When cubic Fe-Ga-Pb compound FeGaPb [F-43m, cubic] is calculated with LDA (remark: not the ground state), the magnetic moment per atom is 0.44 μB/atom.